Calculated properties

When the (110) surface of ZrNiCuAl in F-43m (4.3 Å film) is calculated with PBEsol (remark: doubtful: the gap is so narrow that the bands may be crossed or inverted), the calculated smallest direct gap is 0.265 eV.

We ran PBEsol on Mg at the In position (Mg(In)) (site 3 of 4) in In4SiS4 in Cc, no. 9 (substitution level 1/16) and found that its substitution energy is -0.63 eV.

When Te substituting for S (next to 1 Cd and 3 Hg) in MgCdHg6S8 in P-42m (1 in 16) is calculated with r2SCAN+rVV10+SOC (remark: doubtful: it includes the strain energy of another functional's geometry), the substitution energy is 0.53 eV.

We ran HSE06 on Ru at the Ir position (Ru(Ir)) in Ba2Ir3O9 in I23, no. 197 (substitution level 1/6) and found that its substitution energy is -0.66 eV.

When V8Pt in I4/mmm is calculated with MEAM (force field), the shear modulus (Hill average) is 60.45 GPa, the Young's modulus (Hill average) is 161.8 GPa, the elastic constant C11 is 236.8 GPa, the elastic constant C12 is 128.0 GPa, the elastic constant C13 is 131.2 GPa and the elastic constant C33 is 247.4 GPa.

We ran r2SCAN+rVV10 on Fe at the Ru position (Fe(Ru)) in B2 TiRu (substitution level 1/16) and found that its substitution energy is 1.31 eV.

We ran HSE06 on Mo substituting for Ti in TiS2 in I41/amd (1 in 8) (remark: doubtful: it includes the strain energy of another functional's geometry) and found that its substitution energy is 3.31 eV.

When Ba3Ni2O6 in I4/mmm, no. 139 is calculated with HISS, the largest spin moment on one atom is 1.345 μB.

We ran rev-vdW-DF2 on Zn at the In position (Zn(In)) in Pd8In2Bi in Cmmm, no. 65 (substitution level 1/6) (remark: doubtful: it includes the strain energy of another functional's geometry) and found that its substitution energy is 0.56 eV.

When a (010)-oriented surface of HfSnGe2O8 in Imm2, no. 44 (t_film = 9.9 Å) is calculated with HSE06, the electron affinity is 4.73 eV.

We ran HSE06+D3 on a nanosheet of MnS6F2 in C2/m, no. 12 (2 monolayers) (remark: not the ground state) and found that its ionization potential is 6.32 eV.

When Pd at the Rh position (Pd(Rh)) in Mg2RhSn in P63/mmc, no. 194 (substitution level 1/8) is calculated with r2SCAN+rVV10, the density of states within about 0.4 eV of the Fermi level is 0.327 states/eV per atom.